{"formula": "zinc-blende ZnS", "sg": "F-43m, no. 216", "case": "sodium-on-zinc substitution paired with a sodium-on-zinc substitution, charge 0, atom: Na with 6 S at 2.59 to 3.24 Å and 3 Zn at 2.90 to 3.00 Å, part of the defect", "xc": "HSE06 ΔSCF on r2SCAN geometries", "remark": "such values missed their lab check, which had only other elements", "Na 1s XPS chemical shift vs. Na on the Zn site (q = -1) [eV]": 1.58}
{"formula": "MgO", "sg": "Fm-3m, no. 225", "case": "scandium-on-magnesium substitution paired with a sodium-on-magnesium substitution, charge 0, atom: Na with 6 O at 2.19 to 2.24 Å, part of the defect", "xc": "PBEsol ΔSCF on r2SCAN geometries", "remark": "such values missed their lab check, which had only other elements", "Na 1s XPS chemical shift vs. Na on the Mg site (q = -1) [eV]": 0.50}
{"formula": "tetragonal SnO", "case": "sodium-on-tin substitution paired with a fluorine-on-oxygen substitution, charge 0, atom: Na with 1 F at 2.22 Å and 3 O at 2.27 to 2.35 Å, part of the defect", "xc": "HSE06 ΔSCF on r2SCAN geometries", "remark": "such values missed their lab check, which had only other elements", "Na 1s XPS chemical shift vs. Na on the Sn site (q = -1) [eV]": 0.39}